Calculated properties

compound & space group & system & theory & remark & result \\
\hline
Pd13Ag3 & Amm2 & - & DFT-PBEsol & - & D(E) averaged from about 0.4 eV below to about 0.4 eV above EF 1.409 states/eV per atom \\
NiCu6Zn & P4/mmm & Li substituting for Cu (site 1 of 2), 1 in 24 & r2SCAN+rVV10+SOC & doubtful: it includes the strain energy of another functional's geometry & energy of substitution 0.03 eV \\
Mg2LaZn2 & - & (100) film, about 9 Å thick (on the ordered crystal's own axes) & DFT-HSE06 & - & vacuum work function 3.29 eV \\
ordered RbCl0.8I0.2 & C2/m & (010) slab, 9.4 Å thick film & DFT-r2SCAN & - & average distance from each atom to its closest neighbor 3.248 Å; geometric slab thickness excluding atomic radii 7.911 Å; shortest nearest-neighbor distance 3.170 Å \\
Al2BPAs2 & P3m1 & (11-20) slab, 7.5 Å thick film & HISS+SOC & - & ionization potential 5.87 eV \\
NbO & Pm-3m & Cl substituting for O, 1 in 12 & DFT-r2SCAN & - & D(E) averaged from about 0.4 eV below to about 0.4 eV above EF 0.441 states/eV per atom \\
PdPt4Te & Cm & - & DFT-PBEsol & doubtful: the cell and its end members may not have kept one structure & mixing energy relative to Pd5Te and Pt5Te in the C2/m structure -21.41 meV per atom \\
OsRuP4 & P2/m & (110) surface, 5.0 Å film & vdW-DF-cx & doubtful: it includes the strain energy of another functional's geometry & surface energy σ 1.39 J m⁻² \\
AgNCO & P2_1/m & Mn-for-Ag substitution, substitution level 1/8 & vdW-DF-cx & - & total spin moment ms of the cell 4 Bohr magnetons; largest on-site spin moment 3.853 Bohr magnetons \\
BiSbSe4 & P-1 & - & rev-vdW-DF2 & - & cell volume per atom 28.9 Å³ per atom \\
LiRhSe2 & P-3m1 & (10-10) surface, 9.8 Å film & MS2 & doubtful: the gap is so narrow that the bands may be crossed or inverted & calculated Eg 0.11 eV \\
AuCu & I4_1/amd & - & rev-vdW-DF2 & - & calculated Eg 0.00 eV \\
La2InGa4Al3 & P-4m2 & Si substituting for Ga (site 1 of 3), 1 in 12 & DFT-PBEsol & doubtful: it relaxed to a cell whose proportions differ from the given one's by over 8% & D(E) averaged from about 0.4 eV below to about 0.4 eV above EF 0.486 states/eV per atom \\
Sc4SnBiN2 & P-6m2 & (11-20) slab, 5.0 Å thick film & PET-OMat-S (machine-learned potential) & - & surface energy σ 1.12 J m⁻² \\
WSeS & P-6m2 & neutral W vacancy (next to 6 Se), periodic cell with 24 atoms & rev-vdW-DF2 & doubtful & total spin moment ms of the cell 0.114 Bohr magnetons; largest on-site spin moment 0.010 Bohr magnetons \\
TiCu7Al5 & C2 & neutral Cu vacancy (site 3 of 3), periodic cell with 26 atoms & HISS & - & D(E) averaged from about 0.4 eV below to about 0.4 eV above EF 0.262 states/eV per atom \\
Nb3S4 & P63/m & Ru substituting for Nb, 1 in 12 & AM05 & - & D(E) averaged from about 0.4 eV below to about 0.4 eV above EF 0.408 states/eV per atom \\
Sc3ZrGa12 & P4/mmm & Cd-for-Sc substitution (site 2 of 2), substitution level 1/6 & DFT-HSE06 & - & energy of substitution 3.07 eV \\
NbCuAl2 & P4/mmm & Pd-for-Cu substitution, substitution level 1/8 & DFT-PBEsol & - & D(E) averaged from about 0.4 eV below to about 0.4 eV above EF 0.323 states/eV per atom \\
Hf4ZrTiN6 & P3 & neutral N interstitial, periodic cell with 36 atoms & DFT-r2SCAN & - & displacement d_max of the most displaced host atom 0.587 Å \\
MgLa14Bi & P4/mmm & neutral La vacancy (site 5 of 5), periodic cell with 32 atoms & DFT-r2SCAN & - & mean outward displacement of first-shell atoms from the defect site -0.084 Å; displacement d_max of the most displaced host atom 0.518 Å \\
Pb4SnS3Se2 & Imm2 & - & DFT-r2SCAN & - & calculated Eg 0.38 eV \\
ordered Ba0.75Ca0.25O & Pm-3m & - & r2SCAN+rVV10 & - & calculated Eg 2.38 eV \\
ordered Hf0.8Ti0.2C & I4/m & (100) slab, 3.6 Å thick film & SG4 & doubtful & D(E) averaged from about 0.2 eV below to about 0.2 eV above EF 0.265 states/eV per atom \\